monoclinic HfTi2VO8 (Cm, No. 8)
functional: DFT (PBE)
atomic volume: 12.7 Å^3/atom

(11-20) rhombohedral MgZnSSe surface (R3m, No. 160), 10.0 Å thick
functional: r2SCAN meta-GGA
remark: doubtful: it includes the strain energy of another functional's geometry
γ_surf: 0.50 J m-2